At the HSE06 level, the (010) surface plane of ZnCa$_5$O$_6$ [C2/m, #12] (10.0-Å-thick slab) shows a calculated band gap of 3.1 eV.
At the SOGGA level, the (11-20) surface plane of Cu$_2$NiCo [R3m, #160] (7.4-Å-thick slab) shows a calculated band gap of 0.0 eV.
According to PBEsol, the (11-20) surface plane of In$_3$Se [R-3m, #166] (5.9-Å-thick slab) has a calculated band gap of 0.0 eV.
According to HISS, the (110) surface of Y4Ag3Zn [P4/mmm] (12.6 Å film) has a calculated band gap of 0.0 eV.
At the HSE06 level, Co$_4$LaCaAs$_4$ [P4/mmm, #123] shows a calculated band gap of 0.0 eV.
According to LDA, the (010) surface plane of Zn$_2$Ag$_2$TeO$_6$ [C2/m, #12] (13.8-Å-thick slab) has a calculated band gap of 0.8 eV.
At the TASK level, the (101) surface plane of PtSe [P4$_2$/m, #84] (9.6-Å-thick slab) shows a calculated band gap of 0.6 eV.
According to HSE06, the (001) surface plane of AuAsTe [P2$_1$/c, #14] (12.9-Å-thick slab) has a calculated band gap of 0.0 eV.
At the PBEsol level, Ag$_6$RbCsTe$_3$S [Cm, #8] shows a calculated band gap of 1.5 eV.
According to HSE06, the (100) surface plane of Zr$_3$Ca$_2$O$_8$ [C2/m, #12] (15.7-Å-thick slab) has a calculated band gap of 4.6 eV.
At the r²SCAN+rVV10 level, the (0001) surface of Co2Ga2Sn [P-3m1] (4.9 Å film) shows a calculated band gap of 0.0 eV.
At the HSE06+D3 level, a sheet of Mo3S3SeTe2 [Cm] (2 layers) shows a calculated band gap of 1.0 eV.
At the B1WC level, Hf2ZrPd4As4 [I-42m] shows a calculated band gap of 1.0 eV.
According to HSE06, the (110) surface plane of Pd$_2$GeSi [P4mm, #99] (19.3-Å-thick slab) has a calculated band gap of 0.0 eV.
At the rVV10 level, a sheet of PtV2S6 [C2/m] (2 layers) shows a calculated band gap of 0.0 eV.
According to PBEsol+DMFT, CuPd$_6$Fe$_2$ [Fmmm, #69] has a calculated band gap of 0.0 eV.